DFT results

crystal & case & method & remark & result \\
\hline
freestanding (010)-oriented antipolar Pbca HfO2 thin film with a thickness of 6 cation layers & indexed on a 10.0 × 5.2 × 5.0 Å cell, at +3% biaxial strain, bare & r2SCAN+rVV10 & not checked against measurements; it may have no barrier to the lower form; only metastable & surface energy (mean of both faces, relative to the equally strained crystal) 1.87 J/m²; energy relative to the bulk monoclinic (P21/c) phase without strain 623.6 meV per cation; energy above the lowest structure found for this film 55 meV per cation; magnitude of the difference between its faces' vacuum levels 0.00 eV \\
free-standing 7-cation-layer film of hexagonal P-3m1 La2O3 with (11-20) faces & indexed on a 3.9 × 3.9 × 6.1 Å cell, bare & LDA on r2SCAN+rVV10 geometries & not checked against measurements & surface energy (mean of both faces) 1.22 J/m²; energy relative to the bulk hexagonal (P-3m1) phase 450.3 meV per cation; magnitude of the difference between its faces' vacuum levels 0.01 eV \\